Calculated properties

Compound  Space group  System  Method  Result  measured
YIrZn$_{2}$ (010) surface  Cmcm, No. 63  -  r2SCAN  adsorption energy of whole N2 in r2SCAN -0.36 eV  -
ScAsTe  Pnma, No. 62  -  r2SCANh  volume 22 Å³/atom  -
TbBi$_{2}$O$_{4}$Cl  P4/mmm, No. 123  -  r2SCAN+D4  shear modulus 43 GPa; Young's modulus 109 GPa  -
rock-salt TaC  Fm-3m  -  r2SCAN  density 14.43 g/cm³; cohesive energy 8.43 eV/atom; states at Fermi level 0.304 per eV per atom  density = 14.3 g/cm³ (face-centred cubic), cohesive energy = 8.51 eV per atom (cubic, atomization energy from thermochemical data at 298 K)
VZn2Al  P4/mmm  (111) surface  r2SCAN  surface energy 1.8 J/m2  -
ZnSnAsP  I212121  interstitial Zn  the study of a defect in HSE06 (with r2SCAN's lattice and size correction)  defect's donor level by HSE06, below the conduction-band bottom 0.04 eV; defect's deepest level by HSE06, from the nearer band edge 0.37 eV  -
Hf5Si3  P63/mcm  -  r2SCAN  shear modulus 96 GPa; Young's modulus 237 GPa  -
TaV2C2  R-3m  (0001) surface  LDA  surface energy 2.5 J/m2  -